Computed values

- AlCWZr [P-6m2, no. 187], neutral Zr monovacancy, 32-site supercell: PW91 N(E) within ~0.4 eV of E_F 0.538 states/eV per atom